Computed values

formula  space group  case  method  remark  oxygen 1s core-electron binding energy minus its value at the same site in the defect-free lattice [eV]  O 1s BE shift referenced to the mean over O sites in the pristine host [eV]
InGaZnO4  P2/m  Al on Ga's site next to Hf on In's site, Ga and Zn ordered in rows, charge +1, on the In site with 6 O at 2.17 to 2.23 Å, atom: O with 1 Al at 1.81 Å, 2 Zn at 2.01 to 2.02 Å and 1 Hf at 2.34 Å, 1.8 Å from the defect  PBEsol ΔSCF on r2SCAN geometries  such values missed their lab check  0.35  0.44